First-principles data

hydroxylated α-cristobalite SiO$_{2}$(101) (single silanols, 4.9 OH/nm²), band of the rock of CH3 bonded to Si (mixed with the antisymmetric Si-C stretch of CH3 bonded to Si; the 3rd highest in wavenumber of 3 such; 2 modes per cell) at the reacting site before the step O-SiMe3* + HfCl4 → O-HfCl3* + SiMe3Cl (earlier: SiMe3(NMe2) binds at O-H and loses NMe2 as HNMe2), 1.6 nm² cell | r²SCAN+rVV10 (remark: less sure, as it couples to atoms that were held) | share of the assigned vibration in the band: 64 %
bare monoclinic HfO2(-111), F atom (bonded to Hf of the surface) of reacted TaF5 (split into F4Ta (on Hf and O) and F (on Hf)), coverage 0.76 per nm² | PBEsol ΔSCF on r²SCAN+rVV10 geometries (remark: its lab check passed, but had no case like this; other products may be lower) | E$_{B}$(F 1s) (adsorbate-free surface E$_{vac}$ = 0, calibrated to one experimental line): 689.22 eV
4H-silicon carbide, F$_{\mathrm{C}}$-Sc$_{\mathrm{Si}}$ pair, 4H polytype, charge +1, spin 1/2, on the hexagonal site of C and the quasi-cubic site of Si, about Cs symmetry, nucleus: Si with 4 C at 1.87 to 1.90 Å, 2.92 Å from the atom with the most spin, mean of 2 alike | DFT-HSE06 (remark: the isotropic part lacks core polarization) | isotropic hyperfine interaction with the ²⁹Si nucleus: -28.4 MHz | ²⁹Si anisotropic hyperfine parameter b (with A∥ = a + 2b): -2.15 MHz
bare monoclinic WO$_{3}$(001) substrate, ordered monolayer of the carboxylic acid C7H5F9O2 (R-COOH → RCOO* + H*, R = 1H,1H,2H,2H-perfluorohexyl, H* on a surface anion), 3.69 molecules per nm², 2 per cell | rev-vdW-DF2 (remark: this kind of calculation missed its lab check; protons moved, so the layer isn't quite the equation's product) | film thickness from the topmost atom of the uncoated substrate to the topmost atom of the monolayer, ignoring hydrogen: 8.2 Å
gaseous Y(NMe2)2(OH), name: bis(dimethylamido)(hydroxo)yttrium | binary-encounter-Bethe (BEB) theory on Hartree-Fock orbitals with an ωB97M-V threshold (remark: not checked against measurements) | ionization rate constant K$_{iz}$ for Maxwellian electrons at T$_{e}$ = 2 eV: 9.5e-16 m³/s | ionization rate constant K$_{iz}$ for Maxwellian electrons at T$_{e}$ = 3 eV: 5.8e-15 m³/s | ionization rate constant K$_{iz}$ for Maxwellian electrons at T$_{e}$ = 5 eV: 3.2e-14 m³/s | ionization rate constant K$_{iz}$ for Maxwellian electrons at T$_{e}$ = 10 eV: 1.5e-13 m³/s
Si dangling bond (backed by three Si) with N in place of the Si near the interface of SiO2 on Si0.75Ge0.25(001) strained to Si, 0.8 Å into the Si0.75Ge0.25 from interface 2 | DFT-HSE06 (remark: one site in one model) | net spin polarization N↑ − N↓ in charge state -2: 0.00 μB | shortest bond length of the N atom, to Si, charge state -2: 1.677 Å | intrinsic atomic orbital charge, N atom, q = -2: -1.09 e
In-Ga-Zn oxide (amorphous, 3:1:1 metal atomic ratio), metal atom (of those within 4 Å) whose 1s level changes most at interstitial H (charge +1) | LAK ΔSCF on r²SCAN geometries (remark: not checked against measurements; a learned potential made the glass; without the cell's charged background, about 0.2 eV higher per unit of positive charge; some sites aren't minima in HSE06; some sites include a lasting rearrangement of the glass) | average In 3d binding energy shift for 22 sites occupied by In, with respect to the In average in the defect-free film: 0.23 eV | lowest shift in In 3d core-electron binding energy (ΔCEBE) among 22 indium sites, measured from the indium mean in the defect-free film: -0.40 eV | In 3d core-level shift (CLS) from the mean In 3d BE of the defect-free film, maximum across the 22 sites that are In: 0.72 eV | average In 3d chemical shift for indium bonded to 5 O (8 sites, relative to the mean indium binding energy in the defect-free film): 0.37 eV | average In 3d chemical shift for indium bonded to 6 O (13 sites, relative to the mean indium binding energy in the defect-free film): 0.13 eV
wurtzite zinc oxide (P6$_{3}$mc, #186), Na$_{\mathrm{Zn}}$-Vac$_{\mathrm{O}}$ pair, charge 0, spin 1/2, about Cs symmetry, nucleus: Na with 3 O at 2.16 to 2.18 Å, part of the defect, 3.27 Å from the atom with the most spin | DD-PBE0 on HSE06 geometries (remark: this charge is never the stable one; the isotropic part lacks core polarization) | ²³Na Fermi contact term: 47.3 MHz | anisotropic ²³Na hyperfine constant b (A∥ = a + 2b): 5.29 MHz
Zn segregated to the coincidence interface between Cu(111) and N-terminated wurtzite AlN(000$\bar{1}$), substituting on the most open Cu site, one solute atom per 0.72 nm², matched at 13:9 surface cells, rotated by 13.9°, AlN strained by -2.2% and -2.2% | DFT-r2SCAN (remark: not checked against measurements; an idealized interface, with no sites tried inside the AlN; the cell's two interfaces act on each other across the thin layer) | segregation energy from substitutional solution in bulk copper (negative when the solute is bound): -0.54 eV
α-alumina (R$\bar{3}$c, #167), La$_{\mathrm{Al}}$ center, in its lowest form at each charge | DD-r²SCAN (remark: not checked against measurements) | trap level E$_{t}$ − E$_{v}$ (+2/+1): 1.32 eV | rate of change with pressure of E$_{T}$ − E$_{V}$ for the (+2/+1) level: -12 meV/GPa | pressure derivative of the (+2/+1) level depth below the conduction-band minimum: 62 meV/GPa
NbBr$_{5}$* → NbBr$_{4}$* + Br* on Nb-precovered, Si-terminated NbSi$_{2}$(10$\bar{1}$2) (16.9 Nb/nm²), 1.53 nm² cell | RPBE//rev-vdW-DF2 (remark: the surface itself rearranges; counts from the reactant's rearranged layer; the layer is metastable; only an estimate, as no saddle converged) | apparent activation energy relative to the gas-phase reactant: -4.96 eV
β-Si$_{3}$N$_{4}$(0001) with 6.0 Si–H bonds and 6.0 NH groups per nm², recoil ejection of SiH from the surface, kick along the outward normal to the group SiH as a whole, which has 3 Si-N bonds to the surface and whose Si lies 1.16 Å below the highest atom, 1.50 nm² cell at 0 K | RPBE on r²SCAN geometries (remark: not checked against measurements) | ΔE for removal of neutral SiH to infinity (all atoms frozen): 12.06 eV